Computed values

With TM, we obtain for V3Mo2 [R-3m] (-1.5% uniaxial strain along [0001]) an average DOS within approximately ±0.2 eV of the Fermi level of 1.013 states/eV per atom, an E_strain of 1.562 meV per atom and a longitudinal stress in uniaxial tension (+) or compression (−) of -1.726 GPa.